| Formula | Case | Theory | Remark | log10(rate/s⁻¹) per free site, from the gas at 1 Torr and 25 °C | log10(rate/s⁻¹) per free site, from the gas at 1 Torr and 250 °C | log10(rate/s⁻¹) per free site, from the gas at 1 Torr and 600 °C | log10 of the kinetic constant in s⁻¹ for the adsorbed molecule passing over the barrier at 25 °C | log10 of the kinetic constant in s⁻¹ for the adsorbed molecule passing over the barrier at 250 °C |
|---|---|---|---|---|---|---|---|---|
| Si(100)-(2×1), with one Cl on each dimer atom | etch step Cl2(g) → Cl (held as an anion, near the surface but with no covalent bond to it) + Cl (on the site's own Si and its neighbour Ge), with the surface's Si-Ge (the named bond) parted (the first reaction of Cl2 near the Si-Ge dimer bond of (*Ge)2(*GeCl)SiCl; Ge in place of three of the site's Si neighbours), 1.18 nm² cell | transition-state theory on HSE06-D3(BJ)//r²SCAN+rVV10 | r2SCAN+rVV10 missed its lab check on barriers; another bond may react more easily | -7.4 | -3.2 | -0.8 | -0.8 | 4.6 |